Simulation summary

formula, case, method, remark, Al-Ru bond length (min) [Å], maximum bond distance r_max(Al–Ru) [Å], interatomic distance between bonded Al atoms [Å], surface–adsorbate Al–O bond length [Å]
pristine RuAl(110), "surface Al atom (bonded to 6 Ru and Al, and to O of the adsorbate; 0.1 Å above the adsorbate-free surface's top heavy atom) beside reacted NO (split into N (on Al and Ru) and O (on Al and Ru)), adsorbate coverage of 1.00 per nm²", r2SCAN+rVV10, other products may be lower, 2.54, 2.66, 2.96, 1.83